Crystal  Case  Method  Result
gaseous S3⁻  doublet, anion of: trisulfur  ωB97X-D3(BJ)  least positive Hirshfeld charge at a single S center -0.47 e; highest Hirshfeld charge on any S atom -0.06 e; lowest Hirshfeld spin population on a single S atom 0.30; highest Hirshfeld-partitioned spin population at a single S center 0.40
gaseous S3  name: trisulfur  ωB97X-D3(BJ)  least positive Hirshfeld charge at a single S center -0.09 e; highest Hirshfeld charge on any S atom 0.18 e